Simulation summary

A neutral Se vacancy in Mg2Cd2SeTe3 (Pmmm) (32-atom cell, from the pure elements) was studied in MACE-MPA-0 (machine-learned potential), where its formation energy E_f equals 1.81 eV.
tetragonal Mg2O4SnZn (#123) was studied in MACE-MPA-0 (machine-learned potential), where its Voigt–Reuss–Hill shear modulus equals 38.39 GPa, its Young's modulus (Voigt–Reuss–Hill average) equals 105.4 GPa and its highest Γ-point phonon frequency of the simulation cell equals 324.2 cm^-1.